DFT results

When the Al_Cu-C_i pair in copper (space group No. 225) (108-site cell, d_pair = 4.04 Å, 1 host neighbor in common, CN(C–Cu) = 6) is calculated with r²SCAN, the relaxation volume difference ΔΩ_rel (pair minus sum of isolated defects) is 0.0 Å3, the maximum host-atom displacement is 0.13 Å, the Bader charge on Al is 1.76 e, the minimum Al-Cu distance is 2.50 Å, the Al off-site displacement is 0.04 Å and the Bader charge on C is -0.94 e.